{"compound": "one additional Br atom incorporated in an amorphous Ti37Al27C36 matrix", "system": "in one cell, at the most stable site, with nearby atoms Al 2.51, Ti 2.62, Ti 2.66, Ti 2.74 Å away", "method": "r²SCAN", "remark": "a most stable site has a host atom moved to another place, and a lower one may have been missed; a learned potential made the glass", "approximate partial volume of Br [Å³]": 28.3, "max. displacement u_max of the host atoms (reached by C) [Å]": 3.47}